At the r2SCAN level, Cs3 Nb1 Se1 Te3 (space group R3m) shows a lowest zone-centre optic mode frequency (negative when imaginary) of 28.40 1/cm, a direction-averaged optical dielectric constant of 4.146 and a direction-averaged n(0) of 2.036.
At the r2SCAN level, Ge1 Ti1 (space group Immm) shows a lowest zone-centre optic mode frequency (negative when imaginary) of -27.31 1/cm.